DFT results

scalar-relativistic LDA predicts that an isolated pair of neutral Be and I atoms (lowest electronic state found, classical scattering by the repulsive part of the potential, by centre-of-mass energy) (remark: not checked against measurements; the basis may hold a barely bound electron too tightly) has a MTCS at 3000 eV of 0.255 Å².